With DD-PBE0 on HSE06 geometries, we obtain for Sn on Si's site next to Sn on Si's site in α-quartz SiO2 (P3221) (charge -1, spin 1/2, about C1 symmetry, nucleus: Sn with 4 O at 1.93 to 1.97 Å, part of the defect, 1.97 Å from the atom with the most spin) (remark: a lower, rearranged state exists; the isotropic part lacks core polarization) a Fermi contact term of the ¹¹⁹Sn hyperfine interaction of -1912 MHz and an A_dip(¹¹⁹Sn) (A∥ = A_iso + 2A_dip) of -70.8 MHz.

Calculations on Zn on the Sn site neighboring N on the O site (ZnSn–NO) in rutile SnO₂ (charge +2, spin 1/2, about C1 symmetry, nucleus: Sn with 6 O at 2.03 to 2.21 Å, 3.06 Å from the atom with the most spin) with HSE (remark: the isotropic part lacks core polarization) yield a Fermi contact term of the ¹¹⁹Sn hyperfine interaction of -237 MHz and an A_dip(¹¹⁹Sn) (A∥ = A_iso + 2A_dip) of -12.8 MHz.

Calculations on Y on the Hf site neighboring Sn on the Hf site (YHf–SnHf) in monoclinic HfO₂ (No. 14) (charge +1, spin 1, about C1 symmetry, nucleus: Sn with 6 O at 2.00 to 2.13 Å, part of the defect, 4.52 Å from the atom with the most spin) with r2SCAN on HSE06 geometries (remark: the isotropic part lacks core polarization) yield a Fermi contact term of the ¹¹⁹Sn hyperfine interaction of 47.4 MHz and an A_dip(¹¹⁹Sn) (A∥ = A_iso + 2A_dip) of 2.32 MHz.